Simulation summary

crystal	symmetry	system	theory	remark	result	lab value
Ti2VCN2	I4mm	at 8 GPa	OFR2	-	density of states within about 0.4 eV of the Fermi energy 0.474 states/eV per atom	-
LaFeO₃ (lanthanum orthoferrite)	R-3c, No. 167	parallel (FM) spin order	SCAN+rVV10	-	density of states within about 0.4 eV of the Fermi energy 0.336 states/eV per atom; spin polarisation in the vicinity of the Fermi level -39.84 %; largest local spin magnetic moment μ_spin 3.624 μ_B	LaFeO3 (Pnma): ordered moment = 4.6 μB (for Fe)
ordered Zr₀.₅Ti₀.₅AsSe	C2/m, No. 12	-	TPSS	-	density of states within about 0.4 eV of the Fermi energy 0.226 states/eV per atom	-
NiP₃Sn₂	Cm, No. 8	-	SCAN	-	density of states within about 0.4 eV of the Fermi energy 0.273 states/eV per atom	-
ReSe₇TeW₃	P3m1, No. 156	-	optB88-vdW	-	density of states within about 0.4 eV of the Fermi energy 0.213 states/eV per atom	-
ordered Mg₀.₅Zn₀.₅Rh₂Ga	P4/mmm, No. 123	P4/mmm site ordering, fraction of unlike pairs = 100%	r²SCAN	-	density of states within about 0.4 eV of the Fermi energy 0.284 states/eV per atom	-
AlAsBaO₈P	P3m1, No. 156	[1-100], [0001] shear strain component = +1.8%	PBEsol	-	density of states within about 0.4 eV of the Fermi energy 0.530 states/eV per atom; elastic strain energy 0.383 meV per atom; shear stress 0.500 GPa	-
ordered Sc₄Al₀.₅In₀.₅BiN₂	Imm2, No. 44	+2% (001) biaxial strain	HSE06	-	density of states within about 0.4 eV of the Fermi energy 0.398 states/eV per atom	-
MoNb₂ReSe₈	P3m1, No. 156	-3% (0001) biaxial strain, out-of-plane dimension fixed	r²SCAN	-	density of states within about 0.4 eV of the Fermi energy 0.545 states/eV per atom	-
ordered Ge₀.₂₅Sn₀.₇₅S₁.₅Te₀.₅	P3m1, No. 156	-	r2SCAN-L	-	density of states within about 0.4 eV of the Fermi energy 0.255 states/eV per atom	-
Cd₂MgPb₃Sc₆	C2/m, No. 12	-	mBEEF	-	density of states within about 0.4 eV of the Fermi energy 0.912 states/eV per atom	-
Au₁₂SnZn₃	P4/mmm, No. 123	-	OFR2	-	density of states within about 0.4 eV of the Fermi energy 0.331 states/eV per atom	-
CrHgO₂	R-3m, No. 166	+−+− spin arrangement	PBEsol	-	density of states within about 0.4 eV of the Fermi energy 0.678 states/eV per atom; largest local spin magnetic moment μ_spin 2.183 μ_B; relative energy (ferromagnetic start = 0) 86.59 meV per Cr atom	-
CoNiSi	Pnma, No. 62	under 10 GPa	mTASK	-	density of states within about 0.4 eV of the Fermi energy 0.689 states/eV per atom	-
CoNiAgAl3	P4mm	-	SCAN	-	density of states within about 0.4 eV of the Fermi energy 0.301 states/eV per atom; spin polarisation in the vicinity of the Fermi level 8.44 %; largest local spin magnetic moment μ_spin 0.787 μ_B	-
As₄Ga₈N₃Sb	P3m1, No. 156	-	rSCAN	-	density of states within about 0.4 eV of the Fermi energy 0.097 states/eV per atom	-
Al₆Ni₅Pt	Cmmm, No. 65	-	LDA	-	density of states within about 0.4 eV of the Fermi energy 0.419 states/eV per atom	-
AsCr₂IrO₈	Cmmm, No. 65	-	MVS	doubtful	density of states within about 0.4 eV of the Fermi energy 0.223 states/eV per atom; spin polarisation in the vicinity of the Fermi level 93.38 %; largest local spin magnetic moment μ_spin 2.644 μ_B	-
GeSeTe	P-3m1, No. 164	-	r2SCAN+rVV10	-	density of states within about 0.4 eV of the Fermi energy 0.476 states/eV per atom	-
Bi₂Ge₃Te₆	R3m, No. 160	[11-20] axis strained uniaxially by +0.75%	HSE06	-	density of states within about 0.4 eV of the Fermi energy 0.174 states/eV per atom	-
Fe₈MnNi₃	Pmmm, No. 47	under 7.5 GPa	r²SCAN	-	density of states within about 0.4 eV of the Fermi energy 0.637 states/eV per atom; spin polarisation in the vicinity of the Fermi level -54.62 %; largest local spin magnetic moment μ_spin 3.434 μ_B	-
Mo₃S₇TaTe	P3m1, No. 156	[11-20], [1-100] shear strain component = +6.75%	LDA	-	density of states within about 0.4 eV of the Fermi energy 0.231 states/eV per atom	-
B₃Ga₅N₇P	P3m1, No. 156	-	HISS	-	density of states within about 0.4 eV of the Fermi energy 0.047 states/eV per atom	-
GePb₃Si₁₀	R3m, No. 160	constrained to the Sn₃GeSi₁₀ lattice	PBEsol	-	density of states within about 0.4 eV of the Fermi energy 0.159 states/eV per atom	-
Al₂CoFe	P4/mmm, No. 123	P4/mmm site ordering, fraction of unlike pairs = 67%	LDA	-	density of states within about 0.4 eV of the Fermi energy 0.805 states/eV per atom; spin polarisation in the vicinity of the Fermi level -24.63 %; largest local spin magnetic moment μ_spin 0.393 μ_B; MAE per atom (> 0 for easy axis) 0.014 meV per atom; MAE density (easy axis if positive) 0.201 MJ/m³; orbital moment m_orb of the most strongly magnetic element 0.035 μ_B	-
C₆HfZr₅	C2/m, No. 12	-	rMS-RPBEl	-	density of states within about 0.4 eV of the Fermi energy 0.149 states/eV per atom	-
Mn2Pt10AsP	I4/mmm	spins ferromagnetic	PBEsol	-	density of states within about 0.4 eV of the Fermi energy 0.473 states/eV per atom; spin polarisation in the vicinity of the Fermi level 38.68 %; largest local spin magnetic moment μ_spin 3.938 μ_B	-
Pb₄Si₃	R3m, No. 160	constrained to the Sn₄Si₃ lattice	PBEsol	-	density of states within about 0.4 eV of the Fermi energy 0.275 states/eV per atom	-
AlHf₂O₅	Cmcm, No. 63	constrained to the Ti₂AlO₅ lattice	PBEsol	-	density of states within about 0.4 eV of the Fermi energy 0.135 states/eV per atom	-
AuCuV₁₀	C2/m, No. 12	[010], [100] shear strain component = +4.5%	WC	-	density of states within about 0.4 eV of the Fermi energy 1.095 states/eV per atom	-
Co₅Ni₇	Cmmm, No. 65	-	HSE06	-	density of states within about 0.4 eV of the Fermi energy 0.331 states/eV per atom; spin polarisation in the vicinity of the Fermi level -35.15 %; largest local spin magnetic moment μ_spin 2.208 μ_B	-
TaNb3Co4P4	Pm	-	PBEsol	-	density of states within about 0.4 eV of the Fermi energy 0.699 states/eV per atom	-